DFT results

DFT-r2SCAN run on BaPt4Si4 (I4/m), (001) surface, 4.6 Å film finished: mean distance to the closest neighbouring atom = 2.495 Å, height difference between the highest and lowest nuclei in the film = 2.431 Å, min. internuclear distance = 2.390 Å
DFT-r2SCAN run on (100) CoYSi surface (No. 129), 7.8 Å thick film finished: mean distance to the closest neighbouring atom = 2.406 Å, height difference between the highest and lowest nuclei in the film = 6.130 Å, min. internuclear distance = 2.229 Å
DFT-r2SCAN run on (010) Mo3Nb2Ti surface (No. 38), 4.6 Å thick film finished: mean distance to the closest neighbouring atom = 2.574 Å, height difference between the highest and lowest nuclei in the film = 2.507 Å, min. internuclear distance = 2.499 Å
DFT-PBEsol run on (11-20) NbCrCN surface (No. 160), 4.6 Å thick film finished: mean distance to the closest neighbouring atom = 1.938 Å, height difference between the highest and lowest nuclei in the film = 3.144 Å, min. internuclear distance = 1.880 Å
DFT-HSE06 run on (100) LiCl surface (No. 136), 13.1 Å thick film finished: mean distance to the closest neighbouring atom = 2.306 Å, height difference between the highest and lowest nuclei in the film = 10.62 Å, min. internuclear distance = 2.233 Å
DFT-r2SCAN run on (001) SnNi3 surface (No. 59), 4.5 Å thick film finished: mean distance to the closest neighbouring atom = 2.461 Å, height difference between the highest and lowest nuclei in the film = 3.027 Å, min. internuclear distance = 2.409 Å
DFT-r2SCAN run on Ti3Te (Pm-3m), (111) surface, 11.8 Å film finished: mean distance to the closest neighbouring atom = 2.800 Å, height difference between the highest and lowest nuclei in the film = 10.05 Å, min. internuclear distance = 2.750 Å
r²SCAN+D3(BJ) run on Rh2BaF12 (No. 2), freestanding sheet, thickness of 2 layers finished: mean distance to the closest neighbouring atom = 1.921 Å, out-of-plane distance between the outermost atoms = 16.23 Å, average spacing between adjacent layers = 8.639 Å
DFT-r2SCAN run on (100) Ca4GeS5 surface (No. 79), 4.4 Å thick film finished: mean distance to the closest neighbouring atom = 2.615 Å, height difference between the highest and lowest nuclei in the film = 4.112 Å, min. internuclear distance = 2.202 Å
DFT-r2SCAN run on Fr2BiF6 (P-3m1), (10-10) surface, 11.4 Å film finished: mean distance to the closest neighbouring atom = 2.349 Å, height difference between the highest and lowest nuclei in the film = 9.206 Å, min. internuclear distance = 2.109 Å
DFT-r2SCAN run on (100) MgCaP surface (No. 139), 8.2 Å thick film finished: mean distance to the closest neighbouring atom = 2.736 Å, height difference between the highest and lowest nuclei in the film = 6.570 Å, min. internuclear distance = 2.590 Å
DFT-PBEsol run on PdRhAs, (100)-oriented slab, thickness ≈ 8 Å, indices referred to the ordered cell, Cu substituted for the outermost Rh finished: mean distance to the closest neighbouring atom = 2.403 Å, out-of-plane distance between the outermost atoms = 6.191 Å, distance from a substituent to the closest unsubstituted atom of the slab = 2.324 Å
DFT-r2SCAN run on LaPtAlSi2 (I4mm), (100) surface, 6.5 Å film finished: mean distance to the closest neighbouring atom = 2.584 Å, height difference between the highest and lowest nuclei in the film = 4.583 Å, min. internuclear distance = 2.339 Å
DFT-HSE06 run on (110) InTl4Br5 surface (No. 87), 14.6 Å thick film finished: mean distance to the closest neighbouring atom = 3.166 Å, height difference between the highest and lowest nuclei in the film = 13.31 Å, min. internuclear distance = 3.065 Å
DFT-r2SCAN run on MgZr3Rh4 (R-3m), (11-20) surface, 11.4 Å film finished: mean distance to the closest neighbouring atom = 2.694 Å, height difference between the highest and lowest nuclei in the film = 9.628 Å, min. internuclear distance = 2.587 Å
DFT-r2SCAN run on (10-10) Al4NiLaGe2 surface (No. 166), 4.7 Å thick film finished: mean distance to the closest neighbouring atom = 2.502 Å, height difference between the highest and lowest nuclei in the film = 4.217 Å, min. internuclear distance = 2.285 Å